When ordered Ga0.6Al0.4N [R3m, No. 160] (-0.75% (0001) biaxial strain) is calculated with DFT-r2SCAN, the hole conductivity effective mass (directional harmonic mean) is 0.581 m_e, the strain energy Es is 1.947 meV per atom and the average in-plane normal stress (+ tensile, − compressive) is -3.661 GPa.